* boron impurity occupying silicon site 4 in plane 2, surrounded by 4 Si, at an amorphous Pt₀.₅₀Si₀.₅₀ contact on silicon (sample 2): a tunnelling model on HSE06 with spin–orbit coupling log10 of the contact resistivity in Ω cm² -9.28
* Σ = 19 (331) cobalt grain boundary with a substitutional fluorine solute on the expanded site: r2SCAN (our DFT code) specific resistance 1.542 fΩ m²
* a Σ3(111) grain boundary in Co with C in hole 1, in a 4-fold cell: LDA (VASP) segregation energy per defect 0.16 eV, boundary energy 0.0200 J/m²
* C hopping along O-Si⁴⁺-O in amorphous SiO2, model A (around 100: Si-O-Si 144° and 140°) at +0.2% strain: DFT-HSE06 energy change in the hop -0.130 eV, migration barrier 2.47 eV
* indium impurity occupying silicon site 2 in plane 2, surrounded by 4 Si, at an amorphous Ti₀.₃₃Si₀.₆₇ contact on silicon (sample 4): HSE06 with spin–orbit coupling segregation energy from the bulk -0.86 eV, shift of the electron barrier 0.292 eV
* oxygen on a monolayer of Mo on W(110), after 10 L of O2 at 300 K: kinetic Monte Carlo on BEEF-vdW (VASP) oxygen coverage 0.80 ML
* O adsorbed on monolayer Ru on Pt(111) after exposure to 300 L of O₂ at 600 K: kinetic Monte Carlo on BEEF-vdW (VASP) oxygen coverage 0.79 ML
* B-doped a-Ti₀.₅₀(Si,Ge)0.50/Si₀.₅Ge₀.₅ interface (sample 4, dopant on Si site 4 of the film, next to 3 Ti, 2 Ge and 2 Si): r2SCAN (VASP, relaxed, k points: 4) segregation energy from the bulk -0.45 eV, shift of the electron barrier -0.037 eV, volume added by the dopant -2.73 Å³
* substitutional Sn on Si site 1 (1 Ge and 3 Si neighbors) in layer 3 of the a-Ti₀.₅₀(Si,Ge)0.50/Si₀.₅Ge₀.₅ interface (sample 13): DFT-r2SCAN volume added by the dopant 10.4 Å³, energy left once the dopant is taken out 0.00018 eV, volume change left once the dopant is taken out, in size 0.014 Å³
* oxygen on a monolayer of Cu on Ru(0001) at +3% strain: the mean of r2SCAN and BEEF-vdW O adsorption energy at 1/4 ML -1.98 eV, O adsorption energy from 1/4 to 1/2 ML -1.00 eV, O adsorption energy from 1/2 to 1 ML 0.39 eV, energy of swapping the top two layers under oxygen 0.29 eV/atom
* oxygen on Ir(111) at -1.3% strain: BEEF-vdW (VASP, free layers: 2, k points: 12, layers: 4, spin orbit: False) O adsorption energy at 1/4 ML -1.45 eV, upright O vibration at 1/4 ML 487 cm⁻¹
* O on Mo(110) exposed to 99 L O₂ at 450 K: r2SCAN (VASP, hop ceiling: 5, runs: 32) adsorption energy of the last O atoms -3.79 eV, mean O adsorption energy -4.10 eV
* phosphorus impurity occupying silicon site 1 in plane 2, surrounded by 4 Si, at an amorphous Hf₀.₅₀Si₀.₅₀ contact on silicon (sample 4): HSE06 with spin–orbit coupling segregation energy from the bulk -0.85 eV, shift of the electron barrier -0.285 eV
* (21-30) grain boundary of ruthenium: r2SCAN (CP2K, on a learned potential's structure, mesh ang: 28, transmission mesh ang: 130) specific resistance 0.586 fΩ m²
* S-substituted Mo Σ3(110) twist grain boundary (loose site): PET-MAD (a learned potential) segregation energy per defect -0.95 eV, boundary energy -0.0700 J/m², excess volume 0.599 Å
* oxygen on a monolayer of Ru on Re(0001), after 30 L of O2 at 200 K: the mean of r2SCAN and BEEF-vdW (remark: a saddle wasn't confirmed) adsorption energy of the last O atoms -1.99 eV, mean O adsorption energy -2.35 eV